SnCuAg$_{2}$ (space group Pmn2$_{1}$, no. 31) | GGA-PBEsol | formation energy 0.01 eV per atom
CoBiO$_{2}$S (space group Pmm2, no. 25) | rev-vdW-DF2 | formation energy -0.69 eV per atom